We ran RPBE on r2SCAN geometries on Co on W's site in W2C [P-31m] and found that its magnetic moment of Co is 0.66 μB. When the gas-phase dissociative ionization e⁻ + Rh(EtCp)(CO)2 → Rh(CO)2⁺ + EtCp + 2 e⁻ is calculated with r2SCAN-D4//ωB97X-D3(BJ) (remark: not checked against measurements; a ground state's spin is unsure), the thermochemical threshold energy at 0 K is 11.71 eV.